Compound	Symmetry	Theory	Result
monoclinic Ag2Ca3Sn4	C2/m, monoclinic	r²SCAN	states at the Fermi level per eV per atom of its element (Ca 3d) 0.30; states at the Fermi level per eV per atom of its element (Ag 4d) 0.073; states at the Fermi level per eV per atom of its element (Sn 5s) 0.025; states at the Fermi level per eV per atom of its element (Sn 5p) 0.49
Ba6Ge5N2	Pmmn	r²SCAN	shear modulus 23.2 GPa; Young's modulus 58.2 GPa; Poisson ratio 0.25; density 5.27 g/cm³; hydrostatic bulk modulus 39.5 GPa; universal anisotropy index 0.23
monoclinic AgGa3La3	C2/m, monoclinic	r²SCAN	electrons per atom (filled shells, La 5d) 2.0; band centre from the Fermi level (filled shells, La 5d) -1.69 eV; electrons per atom (filled shells, La 4f) 0.1; band centre from the Fermi level (filled shells, La 4f) -1.11 eV; electrons per atom (filled shells, Ag 4d) 9.7; band centre from the Fermi level (filled shells, Ag 4d) -5.10 eV
NbP2Se6	P1	r2SCAN+rVV10	elastic constant (C24) 0.2 GPa; elastic constant (C25) -2.5 GPa; elastic constant (C26) -0.4 GPa; elastic constant (C34) 0.2 GPa; elastic constant (C35) 0.3 GPa; elastic constant (C36) -0.2 GPa
monoclinic Ba2S6Y3	C2/m, monoclinic	r2SCAN+rVV10	volume 27 Å³/atom
LaCu2Ga	R-3m	r²SCAN	elastic constant (C11) 148 GPa; elastic constant (C12) 57.8 GPa; elastic constant (C13) 53.7 GPa; elastic constant (C33) 105 GPa; elastic constant (C44) 15.1 GPa; elastic constant (C14) -3.1 GPa
monoclinic Al2Pt2Sc	P2_1/m, monoclinic	r²SCAN	formation energy -1.1 eV/atom
monoclinic CsPbS4V	P2_1/m, monoclinic	r2SCAN+rVV10	energy above hull 0.0 meV/atom; cohesive energy 4.09 eV/atom; density 4.27 g/cm³; formation energy with spin-orbit coupling -1.031 eV/atom